- Pb4SSe5Sn (C2/m, #12): PBEsol density of states within about 0.4 eV of the Fermi energy 0.430 states/eV per atom
- intermetallic Y3Ir2AgIn3 (P31m, #157), point defect Pd_Ir, 1-in-6 replacement: LDA density of states within about 0.4 eV of the Fermi energy 0.600 states/eV per atom